formula, case, theory, remark, σ_ideal (peak normal tensile stress) [GPa]
Cl substituting for Cu at the Σ5 (210)[001] symmetric tilt grain boundary in fcc Cu, "one Cl atom per 0.14 nm² of boundary, pulled along its normal at 0 K with the lateral lattice held, 30-site bicrystal 3.6 Å across at its narrowest with boundaries 12 Å apart", DFT (PBEsol), "not checked against measurements; a rearranged structure's, as it gave way in part first, so it may depend much on the loading steps; usually a few % past an instability", 15.0